Relaxed structures from a DFT study of Ni(acac)2 adsorbed on Ni/Si-terminated NiSi(111) precovered with 2.6 N(CH3)2 per nm²

They can include metastable forms and reference structures, such as a clean host or a free molecule. Learned potentials proposed many of the starting structures, and made any amorphous part.

A slab (C8H24N4Ni56Si64), relaxed in rev-vdW-DF2 with the first 68 atoms held:
156
Lattice="12.7812 0 0 -2.3901 12.0786 0 0 0 30" pbc="T T F"
Si 12.391 1.375 6
Si 5.402 4.395 6
Si 11.195 7.415 6
Si 4.207 10.434 6
Ni 7.761 0.351 6.214
Ni 0.773 3.371 6.214
Ni 6.566 6.391 6.214
Ni -0.422 9.41 6.214
Si 2.795 2.331 6.349
Si 8.588 5.351 6.349
Si 1.6 8.37 6.349
Si 7.393 11.39 6.349
Si 8.068 2.721 6.425
Si 1.08 5.741 6.425
Si 6.873 8.76 6.425
Si -0.115 11.78 6.425
Ni 10.09 1.681 6.56
Ni 3.102 4.701 6.56
Ni 8.895 7.721 6.56
Ni 1.907 10.74 6.56
Si 5.46 0.657 6.774
Si 11.253 3.677 6.774
Si 4.265 6.697 6.774
Si 10.058 9.716 6.774
Ni 4.741 2.824 7.511
Ni 10.534 5.844 7.511
Ni 3.546 8.863 7.511
Ni 9.339 11.883 7.511
Ni 1.213 1.257 7.78
Ni 7.007 4.277 7.78
Ni 0.018 7.296 7.78
Ni 5.811 10.316 7.78
Si 7.483 0.404 8.517
Si 0.494 3.424 8.517
Si 6.288 6.443 8.517
Si -0.701 9.463 8.517
Ni 8.646 2.4 8.731
Ni 1.658 5.42 8.731
Ni 7.451 8.439 8.731
Ni 0.463 11.459 8.731
Si 10.668 1.36 8.866
Si 3.16 1.75 8.942
Si 3.68 4.379 8.866
Si 8.953 4.77 8.942
Si 9.473 7.399 8.866
Si 1.965 7.789 8.942
Si 2.485 10.419 8.866
Si 7.758 10.809 8.942
Ni 5.182 0.71 9.077
Ni 10.975 3.73 9.077
Ni 3.987 6.749 9.077
Ni 9.78 9.769 9.077
Si 6.345 2.706 9.291
Si -0.643 5.725 9.291
Si 5.15 8.745 9.291
Si -1.838 11.765 9.291
Ni -0.167 1.853 10.028
Ni 5.627 4.873 10.028
Ni -1.362 7.892 10.028
Ni 4.432 10.912 10.028
Ni 9.087 0.286 10.296
Ni 2.099 3.305 10.296
Ni 7.892 6.325 10.296
Ni 0.903 9.345 10.296
Si 8.368 2.453 11.033
Si 1.38 5.472 11.033
Si 7.173 8.492 11.033
Si 0.185 11.512 11.033
Ni 3.719 1.439 11.246
Ni 8.337 10.48 11.206
Ni 9.52 4.457 11.251
Ni 2.542 7.482 11.273
Si 5.73 0.366 11.405
Si 11.541 3.374 11.439
Si 4.585 6.432 11.45
Si 10.346 9.419 11.422
Si 11.019 0.767 11.492
Si 4.036 3.813 11.452
Si 9.835 6.816 11.452
Si 2.853 9.83 11.468
Ni 6.051 2.739 11.568
Ni -0.927 5.744 11.563
Ni 4.882 8.773 11.567
Ni -2.13 11.789 11.568
Si 1.426 1.719 11.772
Si 7.218 4.753 11.762
Si 0.244 7.751 11.753
Si 6.047 10.765 11.772
Ni 7.684 0.868 12.514
Ni 0.698 3.911 12.632
Ni 6.519 6.93 12.643
Ni -0.501 9.948 12.586
Ni 2.934 5.354 12.829
Ni 8.732 8.354 12.837
Ni 1.752 11.391 12.847
Ni 9.916 2.308 12.863
Si 3.369 1.384 13.616
Si 9.174 4.386 13.629
Ni 10.322 6.472 13.647
Si 2.176 7.428 13.642
Si 8.02 10.396 13.595
Ni 11.473 0.43 13.722
Ni 4.531 3.462 13.662
Ni 3.285 9.519 13.705
Ni 1.035 1.604 13.944
Si 6.468 2.327 13.919
Ni 6.844 4.61 13.932
Si -0.542 5.383 13.912
Si 4.897 5.86 13.947
Ni -0.159 7.66 13.922
Ni 5.627 10.543 13.935
Si -1.749 11.41 13.941
Si 11.856 2.799 14.007
Si 10.669 8.849 13.973
Si 3.734 11.857 13.97
Si 9.23 0.421 14.249
Si 2.34 3.614 14.294
Si 8.122 6.604 14.303
Si 1.073 9.659 14.313
Si 4.878 8.235 14.61
N 2.22 3.824 16.019
H 1.278 5.709 15.953
N 8.098 6.863 16.032
H 7.794 8.952 15.993
N 0.866 9.961 16.015
H 1.644 11.916 15.977
H 3.369 2.107 16.438
H 0.184 8.002 16.402
N 4.97 8.231 16.352
H 8.359 4.813 16.475
H 4.855 10.331 16.512
H 5.125 6.133 16.558
C 8.267 8.182 16.618
C 1.508 4.908 16.669
H 9.34 8.444 16.743
C 1.176 11.212 16.679
C 8.512 5.798 16.938
C 0.354 8.955 16.929
C 2.779 2.869 16.963
H 0.559 4.564 17.126
H 0.262 11.685 17.086
H 9.582 5.892 17.216
C 4.974 7.033 17.172
C 4.856 9.439 17.154
H -0.611 9.268 17.374
H 1.984 2.358 17.539
H 2.132 5.341 17.475
H 1.879 11.045 17.519
H 7.796 8.214 17.616
H 3.445 3.386 17.68
H 4.014 6.929 17.716
H 3.916 9.43 17.741
H 1.07 8.777 17.756
H 7.914 5.835 17.866
H 5.782 7.074 17.926
H 5.698 9.523 17.866
